PET-OMAD-S (machine-learned potential) predicts that SrMgCu2Ag2 (space group P-3m1) has a Voigt–Reuss–Hill shear modulus of 21.66 GPa, a polycrystalline Young's modulus (Hill) of 57.57 GPa, an elastic constant C11 of 108.7 GPa, an elastic constant C12 of 64.53 GPa, an elastic constant C13 of 27.80 GPa and an elastic constant C33 of 73.12 GPa. HSE06 hybrid DFT gives Ba3Mn2S6 (space group I4/mmm) a cell volume per atom of 25.8 Å3/atom. mBEEF predicts that AgIn2NiBi2 (space group F222) has a mean density of states in a window of roughly ±0.4 eV centred on E_F of 0.450 states/eV per atom. r²SCAN+SOC predicts that TaGeAs (space group I4mm) has a mean density of states in a window of roughly ±0.2 eV centred on E_F of 0.377 states/eV per atom and an average Fermi velocity of 7.378 10⁵ m/s. HSE06 hybrid DFT predicts that LaAuGa6 (space group P4/mmm) ((100) in-plane biaxial strain of +1%) has a mean density of states in a window of roughly ±0.2 eV centred on E_F of 0.189 states/eV per atom, a strain energy of 1.499 meV per atom and a mean in-plane stress σ_∥ (positive = tensile) of 1.272 GPa. GGA-PBEsol predicts that ScTiCu4GeAl (space group P4/mmm) has a formation energy per atom of -0.33 eV per atom. r2SCAN meta-GGA predicts that Na3PO4 (tribasic sodium phosphate) (space group I-42m) has a cell volume per atom of 13.5 Å3/atom. SevenNet-l3i5 (machine-learned potential) gives BaCaPtAl (space group R3m) a cell volume per atom of 34.6 Å3/atom. r²SCAN50+SOC gives BaAg2Br8 (space group I422) (ε_[110] = -1%, uniaxial) (remark: doubtful: it relaxed to a cell whose proportions differ from the given one's by over 8%) a strain energy of 0.234 meV per atom and an axial stress under uniaxial loading (tensile positive) of -0.222 GPa. r2SCAN meta-GGA gives In4N3Sb (space group Pmm2) a formation energy per atom of 0.10 eV per atom. PET-OMat-S (machine-learned potential) gives VIrSn (space group F-43m) (remark: without LO-TO splitting) a highest optical phonon frequency at Γ of 195 1/cm. GAM gives Ta2Ru (space group P4/mmm) a lowest optical-branch frequency at the BZ center (negative for an imaginary mode) of 90.65 1/cm. GGA-PBEsol predicts that In2SbSe (space group P4/mmm) has a formation energy per atom of -0.26 eV per atom. optB88-vdW predicts that K2Ag2Cd2SeS3 (space group P1) (remark: doubtful: the cell and its end members may not have kept one structure) has an excess enthalpy over a mechanical mixture of P2/c KAgCdSe2 and P2/c KAgCdS2 of 1.017 meV per atom. rev-vdW-DF2 gives ZrPb (space group Cmcm) a mean density of states in a window of roughly ±0.2 eV centred on E_F of 0.576 states/eV per atom. r2SCAN meta-GGA predicts that Na3TeF (space group Pm-3m) (+3.6% uniaxial strain along [111]) has a computed lowest direct band-gap energy E_dir of 3.146 eV. rev-vdW-DF2 gives β′-CuZn a computed band-gap energy of 0.00 eV. Experimentally, CuZn (Pm-3m) has a band gap of 0 eV (metallic, no gap). SevenNet-0 (machine-learned potential) gives zincblende cadmium selenide ((111) in-plane biaxial strain of +3%) a strain energy of 11.23 meV per atom and a mean in-plane stress σ_∥ (positive = tensile) of 1.953 GPa. GGA-PBEsol predicts that HfZr2N (space group Immm) has a cell volume per atom of 17.6 Å3/atom. GGA-PBEsol gives Ge3Se4O2 (space group P1) ((010) in-plane biaxial strain of -1.2%) a strain energy of 1.386 meV per atom and a mean in-plane stress σ_∥ (positive = tensile) of -0.821 GPa. r²SCAN-L predicts that ZnPtNi2N (space group P4/mmm) (remark: doubtful: it includes the strain energy of another functional's geometry) has a formation energy per atom of -0.07 eV per atom. r2SCAN meta-GGA predicts that Cu2HgSnSe3Te (space group Cm) ((010) biaxial strain, ε_∥ = -1.5%, ε_⊥ = 0) has a lowest optical-branch frequency at the BZ center (negative for an imaginary mode) of 31.15 1/cm. HISS predicts that NbAuLi (space group Cmme) has a cell volume per atom of 17.0 Å3/atom. mBEEF gives CaZnGeS4 (space group I-4) a cell volume per atom of 23.0 Å3/atom.